Simulation summary

DFT (r2SCAN) gives Al3Pd2Ti (P4/mmm, #123) a bulk modulus B0 of 149 GPa.

DFT (r2SCAN) gives the 151Eu Mössbauer spectrum of In3Au3Eu (Pmmn, #59) a Eu Mössbauer isomer shift with respect to EuF3 of -11.0 mm/s, a quadrupole coupling eQV_zz at the Eu site of -5.18 mm/s, an EFG Vzz (Eu) of -4.12 ×10²¹ V/m² and an asymmetry parameter of the electric field gradient at Eu of 0.60.

r2SCAN+rVV10 shifted to the HSE06 gap gives UNd2K2S6 (C2/m, #12) a refractive index n for 589 nm light polarised normal to (001) of 2.01, a n (λ = 589 nm, E at 6° to a) of 2.20 and a refractive index at 589 nm for light polarized at 6° to b of 2.21.

r2SCAN+U shifted to the HSE06 gap predicts that NiLi4GeO6 (C2, #5) has a long-wavelength limit of the optical refractive index n∞ of 2.20, a high-frequency dielectric constant of 4.85, a refractive index at a wavelength of 589 nm of 2.35, a long-wavelength refractive-index anisotropy of 0.170, a Δn(589 nm) of 0.218 and a reciprocal dispersive power of 9.9.

DFT (r2SCAN) gives AuPd3O6 (Cmmm, #65) a wavelength of the reflectance dip of 480 nm and a reflectivity at the dip wavelength of 41 %.

r2SCAN+rVV10 predicts that Tl2GeTe3 (Pnma) has a ΔHf of -0.25 eV atom⁻¹.

DFT (r2SCAN) gives Ta2MgS4 (Imm2, #44) an elastic constant C44 of 15.6 GPa, an elastic constant C55 of 79.7 GPa and an elastic constant C66 of 1.1 GPa.

DFT (r2SCAN) predicts that InRhRuSc (Pmmm, #47) has a bulk modulus B0 of 167 GPa.